Calculated properties

| crystal | space group | theory | calculated electronic band gap E$_g$ with SOC included [eV] |
|---|---|---|---|
| rhombohedral Ca$_3$Ta$_3$VN$_8$ | R$\bar{3}$m | r2SCAN | 0.00 |
| rhombohedral Li$_4$InRh$_3$O$_8$ | R$\bar{3}$m | HSE06 | 3.28 |
| Zn12Sn | I4/mmm | r2SCAN | 0.00 |
| tetragonal BaAu$_2$Bi$_4$ | P4$_2$/mnm | r2SCAN+rVV10 | 0.00 |